Simulation summary

r2SCAN meta-GGA gives the (01-12) AgSmO2 surface (space group R-3m, no. 166) (remark: 4f levels left out) an ionization energy of 5.19 eV.